First-principles data

Compound, Space group, System, Theory, Remark, Einstein frequency along the stiffest axis (all other atoms fixed) [cm^-1], Einstein-oscillator wavenumber ν̃_E for one atom vibrating along its second-stiffest axis in an otherwise rigid lattice [cm^-1], Single-atom vibrational frequency in the softest direction with all other atoms frozen [cm^-1]
Ge-I, -, "point defect O_Ge, at the measured lattice, charge -1, C2v symmetry, atom: the defect's O, with 2 Ge as neighbours", r2SCAN meta-GGA, -, 624, 240, 98
4H-SiC, -, "P_Si–Va_Si complex, 4H polytype, charge -3, Cs symmetry, atom: the defect's P, with 4 C as neighbours", r2SCAN meta-GGA, "the defect has a further local mode, which wasn't calculated", 592, 498, 467
cubic Y2O3, Ia-3, "F on O's site next to Si on Y's site, charge -1, C1 symmetry, atom: the defect's Si, with 2 O as neighbours", r2SCAN meta-GGA, -, 489, 430, 205